First-principles data

Calculations on the tetragonal Zr2ZnGa5 (114) surface in I-4m2 with DFT-r2SCAN yield a surface energy per unit area of 1.3 J m⁻². Calculations on trigonal YSbBr3 in P-3 with DFT-HSE06 yield a calculated band gap of 1.8 eV. Calculations on LaAlF6 in R-3m with DFT-r2SCAN yield a calculated minimum vertical gap between the valence and conduction bands of 5.87 eV. With BEEF-vdW, on RPBE's structures, we obtain for the orthorhombic Ti3InGa2 (001) surface in Pmma (slab: large) an energy of adsorption Ead of hydrogen at the BEEF-vdW level of -0.15 eV, an energy of adsorption Ead of nitrogen at the BEEF-vdW level of -1.67 eV and a difference in adsorption energies ΔE_ads(H) − ΔE_ads(N) at the BEEF-vdW level of 1.52 eV. Calculations on monoclinic Ca3UO6 in P21/c with DFT-r2SCAN yield an E_f of -3.4 eV/atom. Experiment gives Ca3UO6 (phase not stated) a formation enthalpy of -3305.4 kJ/mol (298.15 K, solution calorimetry). Calculations on rhombohedral Ba8Ga4HfTiTe2O24 in R-3m with NEVPT2 yield a ⁴A2→⁴T2 transition energy of Cr³⁺ of 1.89 eV and an E(⁴T_1(F)) of Cr³⁺ of 2.85 eV. Calculations on trigonal Hf4TeSe7 in P3m1 with r2SCAN+rVV10 yield a calculated band gap of 0.5 eV. Calculations on monoclinic BeSi4O9 in C2 with a learned potential, on a structure that the potential relaxed and DFT didn't yield a volume after relaxation with a machine-learning interatomic potential instead of DFT of 11.62 Å³/atom, a MLFF formation energy E_form of the MLFF-optimised structure without DFT re-optimisation of -3.163 eV/atom and an energy relative to competing phases from a machine-learning potential, on a geometry optimized with the potential but not with DFT of 24 meV/atom.